## Ba2SrUO6 (Fm-3m)
HSE06 with spin-orbit coupling where it matters, at 300 K results
conduction-band DOS effective mass from HSE06: 40.88 m0

## manganese iron silicide (Mn3Fe8Si5) (Pm-3m)
DFT (r2SCAN) results
ρ_calc: 7.35 g cm⁻³
E_compound − E_competing phases: 86 meV atom⁻¹
E_coh per atom: 4.61 eV per atom
Fermi-level density of states: 0.36 per eV per atom

## Hf3SiN2 (P6_3/mmc), (10-10)-oriented surface
DFT-PBEsol results
work function Φ: 3.1 eV

## rubidium aluminum molybdate (RbAlMo2O8) (P-3m1), (0001)-oriented surface, against: CdTe
band alignment (HSE06, as a correction to r2SCAN+rVV10) results
E_CBM − E_CBM(CdTe) for the most stable facet in HSE06: 2.39 eV
Ev(CdTe) − Ev (HSE06, lowest-energy facet): 1.45 eV
lower of the HSE06 electron and hole injection barriers from CdTe: 1.45 eV

## Zr5Ti7O24 (Pc), F on O's site
r2SCAN, against HSE06's band edges results
donor ionization energy: 0.56 eV
depth of the defect's deepest level from the nearer band edge: 0.56 eV

## clinoenstatite (MgSiO3) (P21/c), interstitial Al
a hydrogen-like model (on r2SCAN's band mass) results
remark: a hydrogen-like estimate
donor ionization energy: 0.13 eV

## ordered W0.5Mo0.5 (Fd-3m), F_i center
MS2 results
remark: sensitive to the k-mesh
binding energy for single-F insertion: -2.56 eV

## barium cadmium niobate (Ba3CdNb2O9) (P-3m1)
DFT (r2SCAN) results
volume per atom: 15 Å^3/atom

## manganese germanide (Mn5Ge3) (P6_3/mcm), (0001)-oriented surface
DFT (r2SCAN) results
remark: on (0001), next to Mn
energy of dissociatively adsorbed H2O with adjacent fragments, using the r²SCAN functional: -1.27 eV

## Eu-Au-Hg compound EuAuHg2 (Cmcm), (150)-oriented surface
DFT (r2SCAN) results
surface energy γ: 0.6 J m-2

## Co-Ni compound Co7Ni2 (P-31m)
DFT-PBEsol results
enthalpy of formation: 0.0 eV per atom

## bismuth telluride (Bi2Te3) (R-3m)
the study of doping limits (r2SCAN+rVV10, against HSE06's band edges) results
n-type doping limit below the CBM: -0.02 eV
p-type dopability limit above the valence band edge: -0.15 eV

## Sr2CuO2Se (P4/mmm)
DFT (r2SCAN) results
theoretical smallest direct band-gap energy Eg,dir: 0.38 eV

## barium digermanate (BaGe2O5) (Cmce)
r2SCAN+rVV10 results
shear modulus: 67 GPa
elastic modulus (E): 171 GPa

## calcium zinc nickel oxide (CaZn7Ni8O16) (R-3m)
r2SCAN+U results
ρ_calc: 6.57 g cm⁻³
E_compound − E_competing phases: 68 meV atom⁻¹

## Ba2ScRuO6 (Fm-3m)
r2SCAN+rVV10 results
ρ_calc: 6.43 g cm⁻³
E_compound − E_competing phases: -108 meV atom⁻¹
E_coh per atom: 6.07 eV per atom